| Crystal | Symmetry | Case | Method | Remark | Result |
|---|---|---|---|---|---|
| In4Al4NAs7 | R3m | - | MACE-MPA-0+D3(BJ) (machine-learned potential) | - | volume 23.7 Å³ per atom |
| rhombohedral Pb₂Zn₃S₂Se₃ | R3m | - | PBEsol | - | formation energy -0.49 eV per atom |
| rhombohedral GaIn₆N₂As₅ | R3m | - | GFN1-xTB (tight binding) | - | volume 23.4 Å³ per atom |
| 2H-SnS2 | P-3m1 | -3% uniaxial strain along [1-100] | PET-OMAD-S+D3(BJ) (machine-learned potential) | - | energy relative to the unstrained cell 6.560 meV/atom; uniaxial stress, positive in tension -3.416 GPa |
| Ti6NbMoGe4 | C2/m | - | PBEsol | - | bulk modulus 154 GPa |
| cubic MgNi₂Al | Fm3̄m | - | PBEsol | - | bulk modulus 134 GPa |
| trigonal HfPtSe₃Te | P3m1 | - | r2SCAN+D3(BJ) | doubtful: the gap is so narrow that the bands may be crossed or inverted | calculated smallest direct gap 0.924 eV |
| cubic Ba₂AlTaO₆ | Fm3̄m | - | HSE06 | - | elastic Debye temperature 524.9 K |